Crystal; System; Theory; Remark; Δφ_Bn on switching P from pointing toward the electrode to pointing away from it [eV]
a shorted capacitor of wurtzite Ga0.67Sc0.33N (0001) between N-ended HfN(111) electrodes; 8 cation planes thick, ordered alloy with zigzag chains of the rarer cation, rock-salt HfN strained to fit the film, abrupt single-domain model; PBEsol with a finer k-mesh on r2SCAN+rVV10 geometries; "the same calculation in r2SCAN+rVV10 missed its lab check; an electrode reconstructed; includes any change in the interface's bonding"; 1.42
shorted capacitor of polar (Pca21) Hf0.5Zr0.5O2 (001) on Ti-ended TiN(111) and under Ir(111); 8 cation planes thick, ordered alloy, rock-salt TiN and fcc Ir strained to fit the film, abrupt single-domain model, polarization counted from cubic fluorite, at the top electrode; TASK on r2SCAN+rVV10 geometries; "the same calculation in r2SCAN+rVV10 missed its lab check; the top electrode is strained by up to 6.9%; includes any change in the interface's bonding"; -0.95
polar orthorhombic Hf0.5Zr0.5O2(001) thin film (space group Pca2_1) with silicon-terminated CoSi2(001) top and bottom electrodes shorted together; 8 cation planes thick, ordered alloy, fluorite-type CoSi2 strained to fit the film, abrupt single-domain model, polarization counted from cubic fluorite, with 1/2 O removed and 1/2 N added for each outermost cation at its top interface, at the top electrode; PBEsol on r2SCAN+rVV10 geometries; "the same calculation in r2SCAN+rVV10 missed its lab check; the electrode is strained by up to 5.1%; includes any change in the interface's bonding"; -0.49
Mo(110)/w-Al0.75Y0.25N(0001)/Mo(110) capacitor in short circuit; thickness 8 cation planes, ordered alloy, minority cation in zigzag chains, electrode bcc Mo strained to match the film, single polar domain; PBEsol on r2SCAN+rVV10 geometries; "the same calculation in r2SCAN+rVV10 missed its lab check; the electrode is strained by up to 5.1%; an interface reacted; includes any change in the interface's bonding"; -0.68